Simulation summary

Pu4Bi3Sb (space group Pm-3m) / HSE06 (remark: doubtful: it includes the strain energy of another functional's geometry) / excess enthalpy over a mechanical mixture of Fm-3m PuBi and Fm-3m PuSb: -16.09 meV/atom